BeLa3AlS7 in P63; r2SCAN; unit-cell parameter a: 10.20 Å; lattice parameter c: 5.987 Å
NiAu$_5$, (100)-cut slab, t$_{film}$ ≈ 13 Å, surface ∥ parent {100}_tet, Cu replacing the outermost Au; HSEsol+SOC; theoretical energy band gap: 0.00 eV